Computed values

- Mg₂AuAlSe₄ (I-42m, No. 121), negative charge carriers (e⁻): r2SCAN with spin–orbit coupling S (900 K, doping 1e+18 cm⁻³) -420 μV K⁻¹, S (900 K, doping 1e+19 cm⁻³) -230 μV K⁻¹, S (900 K, doping 1e+20 cm⁻³) -84 μV K⁻¹
- Mg₄TeSe₂S (P-4m2, No. 115), negative charge carriers (e⁻): HSE06 with spin–orbit coupling S (900 K, doping 1e+18 cm⁻³) -450 μV K⁻¹, S (900 K, doping 1e+19 cm⁻³) -257 μV K⁻¹, S (900 K, doping 1e+20 cm⁻³) -105 μV K⁻¹